First-principles data

## GaAlN₂ (space group R3m), +1% biaxial strain parallel to (0001)
WC results
calculated band gap: 2.66 eV

## Na₂TaBiO₆ (space group R3), under 4 GPa
HSEsol results
calculated band gap: 2.96 eV

## Mg2Au3Zn3 (space group Amm2)
HSE06 results
calculated band gap: 0.00 eV

## Ba2Ca2P2O (space group I4/mmm)
SCAN results
calculated band gap: 0.84 eV